DFT results

## CaFeC2 (space group Amm2)
DFT (r2SCAN) results
magnetic moment: 0.00 μB per atom